First-principles data

Formula; Space group; Theory; Near-Fermi-level density of states (DOS, window half-width ≈ 0.4 eV) [states/eV per atom]
TiPtSe3Te; P3m1; r²SCAN+rVV10; 0.416